Computed values

r²SCAN gives an In atom (bonded to 5 O; to 6 O without the defect; 2.37 Å from the defect) at an O vacancy (charge +2; the missing O was bonded to 1 In, 1 Ga and 2 Zn; nearest metals In at 2.4 Å, Zn at 2.4 Å, Ga at 2.6 Å, Zn at 3.0 Å and Zn at 3.2 Å) in a-InGaZnO$_4$ model prepared by cooling at 270 K/ps (remark: such values missed their lab check, which had only other elements; a learned potential made the glass) a quadrupole coupling C_Q of ¹¹⁵In of 324 MHz and a field-gradient asymmetry η of 0.65.